RbAu(IO₃)₄ (No. 5) by r2SCAN meta-GGA -> hole self-trapping energy 0.72 eV, depth of the self-trapped hole's level 2.09 eV